{"formula": "RuO₄ (ruthenium(VIII) oxide)", "sg": "C2/c, No. 15", "xc": "GW (G0W0@r2SCAN)", "calculated band gap [eV]": 4.82}